Simulation summary

In$_{31}$PdSe$_{32}$Te$_{16}$ (space group P1); r2SCAN+rVV10; ΔE$_f$: -0.55 eV/atom